Simulation summary

| formula | symmetry | theory | average volume per atom [Å³/atom] |
|---|---|---|---|
| MgLaAg2 | R-3m | DFT (LDA) | 22 |
| Ga4NAs3 | Amm2 | HSE03 | 20 |